Simulation summary

Task: estimate the DFT (PBEsol) result for CaNi2In2 (space group C2/m).
Answer: N(E) within ~0.2 eV of EF 0.632 states/eV per atom, GH 26.70 GPa, Hill-averaged Young's modulus 71.40 GPa, Poisson's ratio (Voigt–Reuss–Hill average) 0.337, longitudinal sound speed in the polycrystalline material 4.068 km s⁻¹ and transverse sound velocity vt of the polycrystalline aggregate 2.017 km s⁻¹

Q: What does HISS give for the (1 0 0) surface plane of BaMgAg2In (space group I-4m2) (thickness t = 4.5 Å) (remark: doubtful)?
A: The N(E) within ~0.2 eV of EF is 0.343 states/eV per atom.

Task: estimate the DFT (r2SCAN) result for a (110) film of TaNbSi (about 9 Å thick ({112} on the underlying tetragonal axes), with Hf for the outermost Ta).
Answer: N(E) within ~0.2 eV of EF 0.698 states/eV per atom

Q: What does DFT (LDA) give for the (1 0 0) surface plane of Ir3Zn7 (space group C2/m) (thickness t = 20.0 Å)?
A: The N(E) within ~0.2 eV of EF is 0.329 states/eV per atom.

Task: estimate the DFT (PBEsol) result for the (1 1 0) surface plane of Sr4Mg3Zn2 (space group C2/m) (thickness t = 8.5 Å).
Answer: N(E) within ~0.2 eV of EF 0.983 states/eV per atom

Q: What does DFT (r2SCAN) give for the (10-10) surface of Y2Ir3Ga (space group P63/mmc) (14.2 Å film)?
A: The N(E) within ~0.2 eV of EF is 0.615 states/eV per atom.

Task: estimate the DFT (PBEsol) result for PdGa3 (space group Cmcm).
Answer: N(E) within ~0.2 eV of EF 0.247 states/eV per atom

Q: What does DFT (LDA) give for the (10-10) surface of CoIn6Bi2 (space group P-62m) (20.7 Å film) (remark: doubtful)?
A: The N(E) within ~0.2 eV of EF is 0.539 states/eV per atom.

Q: What does r2SCAN+rVV10 give for the (1 0 1) surface plane of Co4PdAl5 (space group P4/mmm) (thickness t = 8.3 Å)?
A: The N(E) within ~0.2 eV of EF is 0.358 states/eV per atom, the near-EF spin polarization is 20.65 % and the largest atomic spin magnetic moment is 1.771 μB.

Task: estimate the DFT (PBEsol) result for the (11-20) surface plane of SrAgCu (space group P-6m2) (thickness t = 13.4 Å).
Answer: N(E) within ~0.2 eV of EF 0.355 states/eV per atom

Task: estimate the DFT (LDA) result for TiNb7 (space group I4/mmm).
Answer: N(E) within ~0.2 eV of EF 1.681 states/eV per atom

Q: What does HSE06+D3(BJ) give for a free-standing 2D crystal of VSn2S6 (space group R-3) (1L nanosheet)?
A: The N(E) within ~0.2 eV of EF is 0.249 states/eV per atom.

Task: estimate the DFT (PBEsol) result for the (110) surface of Pd8In (space group I4/mmm) (5.9 Å film).
Answer: N(E) within ~0.2 eV of EF 1.384 states/eV per atom

Task: estimate the r2SCAN+SOC result for BaCa2Sn (space group Cmcm).
Answer: N(E) within ~0.2 eV of EF 0.355 states/eV per atom

Task: estimate the hybrid DFT (HSE06) result for the (1 0 0) surface plane of Nb2W2Mo3 (space group C2/m) (thickness t = 14.9 Å).
Answer: N(E) within ~0.2 eV of EF 0.493 states/eV per atom

Task: estimate the hybrid DFT (HSE06) result for the (101) surface of CuGaAl (space group P4/nmm) (9.9 Å film).
Answer: N(E) within ~0.2 eV of EF 0.375 states/eV per atom

Q: What does MVS give for the (1 0 1) surface plane of WMo4Si3 (space group I4/mcm) (thickness t = 6.6 Å)?
A: The N(E) within ~0.2 eV of EF is 0.730 states/eV per atom.

Q: What does hybrid DFT (HSE06) give for Ir4Co5 (space group I4/mmm)?
A: The N(E) within ~0.2 eV of EF is 0.532 states/eV per atom, the near-EF spin polarization is -11.09 % and the largest atomic spin magnetic moment is 2.198 μB.

Q: What does HSEsol give for the (10-11) surface plane of Au3In3Sb (space group R-3) (thickness t = 13.2 Å)?
A: The N(E) within ~0.2 eV of EF is 0.301 states/eV per atom.

Q: What does hybrid DFT (HSE06) give for Hf2ZrIrN (space group Cmcm)?
A: The N(E) within ~0.2 eV of EF is 0.327 states/eV per atom.

Task: estimate the DFT (r2SCAN) result for a free-standing 2D crystal of Ta2WMo2S10 (space group Cm) (2L).
Answer: N(E) within ~0.2 eV of EF 0.321 states/eV per atom

Task: estimate the DFT (r2SCAN) result for the (110) surface of Y3NbRu4 (space group P4/mmm) (11.6 Å film).
Answer: N(E) within ~0.2 eV of EF 0.670 states/eV per atom

Task: estimate the DFT (PBEsol) result for the (1 1 0) surface plane of Zr5Se4 (space group I4/m) (thickness t = 21.9 Å).
Answer: N(E) within ~0.2 eV of EF 0.570 states/eV per atom

Q: What does DFT (PBEsol) give for the (10-10) surface of CrNi5 (space group P-62m) (3.7 Å film)?
A: The N(E) within ~0.2 eV of EF is 1.503 states/eV per atom, the near-EF spin polarization is -14.23 % and the largest atomic spin magnetic moment is 1.625 μB.

Q: What does DFT (r2SCAN) give for the (1 1 0) surface plane of tungsten dioxide (WO2) (space group Fm-3m) (thickness t = 13.8 Å)?
A: The N(E) within ~0.2 eV of EF is 0.661 states/eV per atom.

Q: What does r2SCAN+SOC give for the (0001) surface plane of Ag3Zn3Al (space group P63/m) (thickness t = 11.1 Å) (remark: doubtful)?
A: The N(E) within ~0.2 eV of EF is 0.228 states/eV per atom.

Task: estimate the WC result for the (1 1 0) surface plane of L21 NbNi2Ga (thickness t = 8.4 Å).
Answer: N(E) within ~0.2 eV of EF 0.773 states/eV per atom

Task: estimate the HISS result for the (100) surface of Fe2PdAl2B2 (space group Cmmm) (7.2 Å film).
Answer: N(E) within ~0.2 eV of EF 0.213 states/eV per atom, near-EF spin polarization 16.68 % and largest atomic spin magnetic moment 2.574 μB

Q: What does DFT (r2SCAN) give for the (1 0 0) surface plane of Sr2Pd2Al (space group Fdd2) (thickness t = 10.2 Å)?
A: The N(E) within ~0.2 eV of EF is 0.661 states/eV per atom.

Task: estimate the DFT (PBEsol) result for InSnBi (space group I4mm).
Answer: N(E) within ~0.2 eV of EF 0.541 states/eV per atom and mean carrier speed at the Fermi energy 10.19 10⁵ m/s

Task: estimate the hybrid DFT (HSE06) result for the (10-10) surface plane of MgZn2-type YbCd2 (thickness t = 15.4 Å).
Answer: N(E) within ~0.2 eV of EF 0.465 states/eV per atom

Q: What does DFT (LDA) give for U2N3 (space group P-3m1)?
A: The N(E) within ~0.2 eV of EF is 1.323 states/eV per atom, the near-EF spin polarization is 46.38 % and the largest atomic spin magnetic moment is 1.349 μB.